DFT results

| Compound | Symmetry | Method | Result |
|---|---|---|---|
| Pd₄Ag₅Sn₃ | #156 | PBEsol | mean atomic volume 17.0 Å3/atom |
| LiPdIn₂ | #225 | PET-MAD-S 1.6 (machine-learned potential) | formation enthalpy -0.52 eV atom⁻¹ |